At the phonons alone in r²SCAN, at 300 K level, LaPd$_5$ (space group P6/mmm, #191) shows a mean free path of electrons at 300 K in r2SCAN, with any correction for spin-orbit coupling of 3.4 nm and a phonon-limited resistivity at 300 K in r2SCAN, with any correction for spin-orbit coupling of 47.76 μΩ cm.
At the phonons alone in r²SCAN, at 300 K level, N$_3$ScZr$_2$ (space group P$\bar{3}$m1, #164) shows a mean free path of electrons at 300 K in r2SCAN, with any correction for spin-orbit coupling of 6.3 nm and a phonon-limited resistivity at 300 K in r2SCAN, with any correction for spin-orbit coupling of 17.07 μΩ cm.
At the the Boltzmann equation for a metal (on r²SCAN's electron-phonon coupling, with PBEsol's spin-orbit correction) level, anti-CdI2-type CTa$_2$ shows a mean free path of electrons at 300 K in r2SCAN, with any correction for spin-orbit coupling of 14.0 nm, a phonon-limited resistivity at 300 K of 26.74 μΩ cm, a resistivity at 300 K of a square wire 8 nm wide in r2SCAN, with any correction for spin-orbit coupling of 55.1 μΩ cm, a Drude lifetime of the electrons at 300 K in r2SCAN, with any correction for spin-orbit coupling of 24.6 fs, a ratio of the highest to the lowest resistivity by direction in r2SCAN, with any correction for spin-orbit coupling of 1.38 and a phonon-limited resistivity at 300 K along the best direction in r2SCAN, with any correction for spin-orbit coupling of 21.85 μΩ cm. When CTa2 (P-3m1) is measured, the resistivity is 49 μΩ cm (293 K).
At the phonons alone in r²SCAN, at 300 K level, N$_3$Y$_4$ (space group R$\bar{3}$m, #166) shows a mean free path of electrons at 300 K in r2SCAN, with any correction for spin-orbit coupling of 10.9 nm and a phonon-limited resistivity at 300 K in r2SCAN, with any correction for spin-orbit coupling of 29.69 μΩ cm.
At the the Boltzmann equation for a metal (on r²SCAN's electron-phonon coupling, with PBEsol's spin-orbit correction) level, Hf$_3$O (space group R$\bar{3}$c, #167) shows a mean free path of electrons at 300 K in r2SCAN, with any correction for spin-orbit coupling of 7.5 nm, a phonon-limited resistivity at 300 K of 53.58 μΩ cm, a resistivity at 300 K of a square wire 8 nm wide in r2SCAN, with any correction for spin-orbit coupling of 52.2 μΩ cm, a Drude lifetime of the electrons at 300 K in r2SCAN, with any correction for spin-orbit coupling of 21.6 fs, a ratio of the highest to the lowest resistivity by direction in r2SCAN, with any correction for spin-orbit coupling of 2.40 and a phonon-limited resistivity at 300 K along the best direction in r2SCAN, with any correction for spin-orbit coupling of 32.72 μΩ cm.
According to phonons alone in r²SCAN, at 300 K, EuGe2-type CaSi2 (space group P-3m1) has a mean free path of electrons at 300 K in r2SCAN, with any correction for spin-orbit coupling of 19.0 nm and a phonon-limited resistivity at 300 K in r2SCAN, with any correction for spin-orbit coupling of 23.41 μΩ cm.
At the the Boltzmann equation for a metal (on r²SCAN's electron-phonon coupling, with PBEsol's spin-orbit correction) level, HfPt$_6$Y (space group P4/mmm, #123) shows a mean free path of electrons at 300 K in r2SCAN, with any correction for spin-orbit coupling of 15.7 nm, a phonon-limited resistivity at 300 K in r2SCAN, with any correction for spin-orbit coupling of 18.10 μΩ cm, a resistivity at 300 K of a square wire 8 nm wide in r2SCAN, with any correction for spin-orbit coupling of 33.1 μΩ cm, a Drude lifetime of the electrons at 300 K in r2SCAN, with any correction for spin-orbit coupling of 22.3 fs, a ratio of the highest to the lowest resistivity by direction in r2SCAN, with any correction for spin-orbit coupling of 1.13 and a phonon-limited resistivity at 300 K along the best direction in r2SCAN, with any correction for spin-orbit coupling of 17.42 μΩ cm.
According to the Boltzmann equation for a metal (on r²SCAN's electron-phonon coupling, with PBEsol's spin-orbit correction), Hf$_2$SbZr (space group Cmcm, #63) has a mean free path of electrons at 300 K in r2SCAN, with any correction for spin-orbit coupling of 2.8 nm, a phonon-limited resistivity at 300 K of 60.60 μΩ cm, a resistivity at 300 K of a square wire 8 nm wide in r2SCAN, with any correction for spin-orbit coupling of 53.4 μΩ cm, a Drude lifetime of the electrons at 300 K in r2SCAN, with any correction for spin-orbit coupling of 6.4 fs, a ratio of the highest to the lowest resistivity by direction in r2SCAN, with any correction for spin-orbit coupling of 2.96 and a phonon-limited resistivity at 300 K along the best direction in r2SCAN, with any correction for spin-orbit coupling of 42.69 μΩ cm.
At the the Boltzmann equation for a metal (on r²SCAN's electron-phonon coupling, with PBEsol's spin-orbit correction) level, AcPtGe3 (space group I4mm) shows a mean free path of electrons at 300 K in r2SCAN, with any correction for spin-orbit coupling of 10.8 nm, a phonon-limited resistivity at 300 K of 19.17 μΩ cm, a resistivity at 300 K of a square wire 8 nm wide in r2SCAN, with any correction for spin-orbit coupling of 28.3 μΩ cm, a Drude lifetime of the electrons at 300 K in r2SCAN, with any correction for spin-orbit coupling of 11.4 fs, a ratio of the highest to the lowest resistivity by direction in r2SCAN, with any correction for spin-orbit coupling of 2.83 and a phonon-limited resistivity at 300 K along the best direction in r2SCAN, with any correction for spin-orbit coupling of 15.04 μΩ cm.
According to phonons alone in r²SCAN, at 300 K, COZr$_2$ (space group R$\bar{3}$m, #166) has a mean free path of electrons at 300 K in r2SCAN, with any correction for spin-orbit coupling of 7.6 nm and a phonon-limited resistivity at 300 K of 16.91 μΩ cm.
At the the Boltzmann equation for a metal (on r²SCAN's electron-phonon coupling, with PBEsol's spin-orbit correction) level, AlCeNi$_2$ (space group P6$_3$/mmc, #194) shows a mean free path of electrons at 300 K in r2SCAN, with any correction for spin-orbit coupling of 5.5 nm, a phonon-limited resistivity at 300 K of 28.01 μΩ cm, a resistivity at 300 K of a square wire 8 nm wide in r2SCAN, with any correction for spin-orbit coupling of 35.4 μΩ cm, a Drude lifetime of the electrons at 300 K in r2SCAN, with any correction for spin-orbit coupling of 16.5 fs, a ratio of the highest to the lowest resistivity by direction in r2SCAN, with any correction for spin-orbit coupling of 1.93 and a phonon-limited resistivity at 300 K along the best direction in r2SCAN, with any correction for spin-orbit coupling of 23.51 μΩ cm.
According to the Boltzmann equation for a metal (on r²SCAN's electron-phonon coupling, with PBEsol's spin-orbit correction), Pt$_3$Se$_4$ (space group R$\bar{3}$m, #166) has a mean free path of electrons at 300 K in r2SCAN, with any correction for spin-orbit coupling of 7.1 nm, a phonon-limited resistivity at 300 K in r2SCAN, with any correction for spin-orbit coupling of 34.88 μΩ cm, a resistivity at 300 K of a square wire 8 nm wide in r2SCAN, with any correction for spin-orbit coupling of 41.5 μΩ cm, a Drude lifetime of the electrons at 300 K of 13.2 fs, a ratio of the highest to the lowest resistivity by direction in r2SCAN, with any correction for spin-orbit coupling of 5.34 and a phonon-limited resistivity at 300 K along the best direction in r2SCAN, with any correction for spin-orbit coupling of 25.43 μΩ cm.
According to phonons alone in r²SCAN, at 300 K, GeN$_2$Sc$_3$ (space group P6$_3$/mmc, #194) has a mean free path of electrons at 300 K in r2SCAN, with any correction for spin-orbit coupling of 9.4 nm and a phonon-limited resistivity at 300 K in r2SCAN, with any correction for spin-orbit coupling of 33.10 μΩ cm.
At the the Boltzmann equation for a metal (on r²SCAN's electron-phonon coupling, with PBEsol's spin-orbit correction) level, C$_4$HfZr$_4$ (space group I4/m, #87) shows a mean free path of electrons at 300 K in r2SCAN, with any correction for spin-orbit coupling of 10.1 nm, a phonon-limited resistivity at 300 K in r2SCAN, with any correction for spin-orbit coupling of 24.19 μΩ cm, a resistivity at 300 K of a square wire 8 nm wide in r2SCAN, with any correction for spin-orbit coupling of 40.8 μΩ cm, a Drude lifetime of the electrons at 300 K in r2SCAN, with any correction for spin-orbit coupling of 17.9 fs, a ratio of the highest to the lowest resistivity by direction of 1.09 and a phonon-limited resistivity at 300 K along the best direction of 22.85 μΩ cm.
At the phonons alone in r²SCAN, at 300 K level, NaCl-type LaO shows a mean free path of electrons at 300 K in r2SCAN, with any correction for spin-orbit coupling of 2.9 nm and a phonon-limited resistivity at 300 K in r2SCAN, with any correction for spin-orbit coupling of 32.23 μΩ cm.
According to phonons alone in r²SCAN, at 300 K, In$_3$Mg$_3$Y$_2$ (space group Pmmm, #47) has a mean free path of electrons at 300 K in r2SCAN, with any correction for spin-orbit coupling of 11.3 nm and a phonon-limited resistivity at 300 K of 17.24 μΩ cm.
At the the Boltzmann equation for a metal (on r²SCAN's electron-phonon coupling, with PBEsol's spin-orbit correction) level, ordered Hf$_{0.5}$Ti$_{0.5}$N (space group P4/mmm, #123) shows a mean free path of electrons at 300 K in r2SCAN, with any correction for spin-orbit coupling of 3.0 nm, a phonon-limited resistivity at 300 K of 23.46 μΩ cm, a resistivity at 300 K of a square wire 8 nm wide in r2SCAN, with any correction for spin-orbit coupling of 25.1 μΩ cm, a Drude lifetime of the electrons at 300 K in r2SCAN, with any correction for spin-orbit coupling of 3.4 fs, a ratio of the highest to the lowest resistivity by direction in r2SCAN, with any correction for spin-orbit coupling of 1.24 and a phonon-limited resistivity at 300 K along the best direction in r2SCAN, with any correction for spin-orbit coupling of 20.45 μΩ cm.
According to the Boltzmann equation for a metal (on r²SCAN's electron-phonon coupling, with PBEsol's spin-orbit correction), OsSb$_2$Zr$_6$ (space group P$\bar{6}$2m, #189) has a mean free path of electrons at 300 K in r2SCAN, with any correction for spin-orbit coupling of 1.4 nm, a phonon-limited resistivity at 300 K in r2SCAN, with any correction for spin-orbit coupling of 166.98 μΩ cm, a resistivity at 300 K of a square wire 8 nm wide in r2SCAN, with any correction for spin-orbit coupling of 87.4 μΩ cm, a Drude lifetime of the electrons at 300 K in r2SCAN, with any correction for spin-orbit coupling of 3.6 fs, a ratio of the highest to the lowest resistivity by direction of 4.13 and a phonon-limited resistivity at 300 K along the best direction of 82.61 μΩ cm.
According to the Boltzmann equation for a metal (on r²SCAN's electron-phonon coupling, with PBEsol's spin-orbit correction), In$_3$Ir$_2$Sc$_3$ (space group P$\bar{6}$2m, #189) has a mean free path of electrons at 300 K in r2SCAN, with any correction for spin-orbit coupling of 4.8 nm, a phonon-limited resistivity at 300 K of 33.60 μΩ cm, a resistivity at 300 K of a square wire 8 nm wide in r2SCAN, with any correction for spin-orbit coupling of 28.7 μΩ cm, a Drude lifetime of the electrons at 300 K in r2SCAN, with any correction for spin-orbit coupling of 8.3 fs, a ratio of the highest to the lowest resistivity by direction in r2SCAN, with any correction for spin-orbit coupling of 1.70 and a phonon-limited resistivity at 300 K along the best direction in r2SCAN, with any correction for spin-orbit coupling of 24.41 μΩ cm.
At the phonons alone in r²SCAN, at 300 K level, TiV2C3 (space group C2/m) shows a mean free path of electrons at 300 K in r2SCAN, with any correction for spin-orbit coupling of 2.9 nm and a phonon-limited resistivity at 300 K of 38.85 μΩ cm.
According to phonons alone in r²SCAN, at 300 K, C$_3$MgZr$_4$ (space group R$\bar{3}$m, #166) has a mean free path of electrons at 300 K in r2SCAN, with any correction for spin-orbit coupling of 11.3 nm and a phonon-limited resistivity at 300 K of 29.33 μΩ cm.
According to phonons alone in r²SCAN, at 300 K, BaAgIn4 (space group Cmcm) has a mean free path of electrons at 300 K in r2SCAN, with any correction for spin-orbit coupling of 6.2 nm and a phonon-limited resistivity at 300 K in r2SCAN, with any correction for spin-orbit coupling of 38.71 μΩ cm.
According to the Boltzmann equation for a metal (on r²SCAN's electron-phonon coupling, with PBEsol's spin-orbit correction), NSc$_3$Sn (space group Pm$\bar{3}$m, #221) has a mean free path of electrons at 300 K in r2SCAN, with any correction for spin-orbit coupling of 4.7 nm, a phonon-limited resistivity at 300 K of 31.45 μΩ cm, a resistivity at 300 K of a square wire 8 nm wide in r2SCAN, with any correction for spin-orbit coupling of 52.1 μΩ cm, a Drude lifetime of the electrons at 300 K in r2SCAN, with any correction for spin-orbit coupling of 11.1 fs, a ratio of the highest to the lowest resistivity by direction in r2SCAN, with any correction for spin-orbit coupling of 1.00 and a phonon-limited resistivity at 300 K along the best direction in r2SCAN, with any correction for spin-orbit coupling of 31.45 μΩ cm.
According to the Boltzmann equation for a metal (on r²SCAN's electron-phonon coupling, with PBEsol's spin-orbit correction), NTa$_3$Zn$_3$ (space group Fd$\bar{3}$m, #227) has a mean free path of electrons at 300 K in r2SCAN, with any correction for spin-orbit coupling of 1.2 nm, a phonon-limited resistivity at 300 K of 327.86 μΩ cm, a resistivity at 300 K of a square wire 8 nm wide in r2SCAN, with any correction for spin-orbit coupling of 362.7 μΩ cm, a Drude lifetime of the electrons at 300 K in r2SCAN, with any correction for spin-orbit coupling of 4.8 fs, a ratio of the highest to the lowest resistivity by direction in r2SCAN, with any correction for spin-orbit coupling of 1.00 and a phonon-limited resistivity at 300 K along the best direction in r2SCAN, with any correction for spin-orbit coupling of 327.86 μΩ cm.
According to phonons alone in r²SCAN, at 300 K, Zr4SiC3 (space group P63/mmc) has a mean free path of electrons at 300 K in r2SCAN, with any correction for spin-orbit coupling of 6.8 nm and a phonon-limited resistivity at 300 K of 29.50 μΩ cm.
At the the Boltzmann equation for a metal (on r²SCAN's electron-phonon coupling, with PBEsol's spin-orbit correction) level, Hf2Ag (space group I4/mmm) shows a mean free path of electrons at 300 K in r2SCAN, with any correction for spin-orbit coupling of 12.0 nm, a phonon-limited resistivity at 300 K in r2SCAN, with any correction for spin-orbit coupling of 19.89 μΩ cm, a resistivity at 300 K of a square wire 8 nm wide in r2SCAN, with any correction for spin-orbit coupling of 44.0 μΩ cm, a Drude lifetime of the electrons at 300 K in r2SCAN, with any correction for spin-orbit coupling of 20.0 fs, a ratio of the highest to the lowest resistivity by direction of 1.12 and a phonon-limited resistivity at 300 K along the best direction of 19.16 μΩ cm.
According to the Boltzmann equation for a metal (on r²SCAN's electron-phonon coupling, with PBEsol's spin-orbit correction), Pd$_3$Te$_4$ (space group R$\bar{3}$m, #166) has a mean free path of electrons at 300 K in r2SCAN, with any correction for spin-orbit coupling of 7.2 nm, a phonon-limited resistivity at 300 K in r2SCAN, with any correction for spin-orbit coupling of 24.29 μΩ cm, a resistivity at 300 K of a square wire 8 nm wide in r2SCAN, with any correction for spin-orbit coupling of 35.1 μΩ cm, a Drude lifetime of the electrons at 300 K of 9.2 fs, a ratio of the highest to the lowest resistivity by direction in r2SCAN, with any correction for spin-orbit coupling of 2.28 and a phonon-limited resistivity at 300 K along the best direction in r2SCAN, with any correction for spin-orbit coupling of 19.75 μΩ cm.
According to phonons alone in r²SCAN, at 300 K, AgCu$_7$ (space group Fm$\bar{3}$m, #225) has a mean free path of electrons at 300 K in r2SCAN, with any correction for spin-orbit coupling of 34.6 nm and a phonon-limited resistivity at 300 K of 2.19 μΩ cm.
At the phonons alone in r²SCAN, at 300 K level, AlGe$_7$Zr$_4$ (space group I$\bar{4}$m2, #119) shows a mean free path of electrons at 300 K in r2SCAN, with any correction for spin-orbit coupling of 13.9 nm and a phonon-limited resistivity at 300 K of 28.34 μΩ cm.
At the the Boltzmann equation for a metal (on r²SCAN's electron-phonon coupling, with PBEsol's spin-orbit correction) level, YPtIn4 (space group Cmcm) shows a mean free path of electrons at 300 K in r2SCAN, with any correction for spin-orbit coupling of 10.3 nm, a phonon-limited resistivity at 300 K in r2SCAN, with any correction for spin-orbit coupling of 25.81 μΩ cm, a resistivity at 300 K of a square wire 8 nm wide in r2SCAN, with any correction for spin-orbit coupling of 32.1 μΩ cm, a Drude lifetime of the electrons at 300 K in r2SCAN, with any correction for spin-orbit coupling of 12.4 fs, a ratio of the highest to the lowest resistivity by direction of 2.65 and a phonon-limited resistivity at 300 K along the best direction of 16.42 μΩ cm.
At the phonons alone in r²SCAN, at 300 K level, GaNTi$_2$ (space group P6$_3$/mmc, #194) shows a mean free path of electrons at 300 K in r2SCAN, with any correction for spin-orbit coupling of 7.7 nm and a phonon-limited resistivity at 300 K of 21.93 μΩ cm.
According to phonons alone in r²SCAN, at 300 K, CNZr$_2$ (space group R$\bar{3}$m, #166) has a mean free path of electrons at 300 K in r2SCAN, with any correction for spin-orbit coupling of 8.7 nm and a phonon-limited resistivity at 300 K in r2SCAN, with any correction for spin-orbit coupling of 12.76 μΩ cm.